| compound | symmetry | functional | result |
|---|---|---|---|
| CrRhP | Pnma | r²SCAN | N(E$_{F}$) 0.13 per eV per atom |
| Sc$_{2}$WCo$_{5}$B$_{2}$ | P4/mbm | r²SCAN | V$_{zz}$ at the Sc nucleus 2.63 ×10²¹ V/m²; EFG asymmetry (Sc) 0.26; absolute value of the nuclear quadrupole coupling constant of scandium 14.0 MHz; highest pure quadrupole resonance frequency of scandium 2.97 MHz; V$_{zz}$ at the W nucleus -14.6 ×10²¹ V/m²; EFG asymmetry (W) 0.00 |
| Cs$_{2}$Y$_{2}$NpS$_{6}$ | C2/m | HSE06 | theoretical lowest direct bandgap 3.04 eV |
| Sr$_{5}$Zn$_{2}$In | I4/mcm | r²SCAN | magnetisation μ$_{0M}$ 0.011 T; P(E$_{F}$) 30 % |
| Hf3Co2Ir | Cmmm | r²SCAN | N_5d(E$_{F}$) of Hf in states/(eV·Hf atom) 0.56; N_3d(E$_{F}$) of Co in states/(eV·Co atom) 0.16; N_5d(E$_{F}$) of Ir in states/(eV·Ir atom) 0.32 |
| V3Fe4Zn | R-3m | r²SCAN | elastic constant C$_{11}$ 243 GPa; elastic constant C$_{12}$ 88.7 GPa; elastic constant C$_{13}$ 54.0 GPa; elastic constant C$_{33}$ 273 GPa; elastic constant C$_{44}$ 71.8 GPa; elastic constant C$_{14}$ -21.9 GPa |
| Sc$_{5}$AsSe$_{5}$ | C2/m | r²SCAN | formation energy per atom -1.90 eV per atom |
| Sc$_{3}$Bi | I4/mmm | r²SCAN | reflectance dip wavelength 430 nm; reflectance R(λ$_{dip}$) 41 % |
| Ba$_{2}$AgGaN | P2$_{1}$/m | r²SCAN+rVV10 | average volume per atom 27.1 Å^3/atom |
| Rb$_{2}$CaGeI$_{6}$ | Fm$\bar{3}$m | r²SCAN+rVV10 | theoretical E$_{g}$^dir (with SOC) 2.80 eV |
| MgPt$_{3}$In$_{2}$ | P2/m | r²SCAN | V$_{zz}$ at the Mg nucleus 0.46 ×10²¹ V/m²; EFG asymmetry (Mg) 0.63; absolute value of the nuclear quadrupole coupling constant of magnesium 2.20 MHz; highest pure quadrupole resonance frequency of magnesium 0.620 MHz |
| Zr$_{4}$FeGa | P4/mcc | r²SCAN | magnetic moment on the zirconium atom -0.15 Bohr magnetons; magnetic moment on the iron atom 2.29 Bohr magnetons |
| Mn$_{3}$TiO$_{8}$ | R$\bar{3}$m | r²SCAN+U+rVV10 | electron effective mass 1.70 m_e |
| Y$_{2}$Au$_{3}$Al$_{4}$Si$_{2}$ | Cmmm | r²SCAN | N(E$_{F}$) 0.29 per eV per atom |
| Ag3SiSe4 | Pmn21 | HSE06 | theoretical bandgap energy 0.00 eV |
| Ce$_{5}$Sn$_{3}$ | I4/mcm | r²SCAN | magnetization M 1.09 μ_B/atom |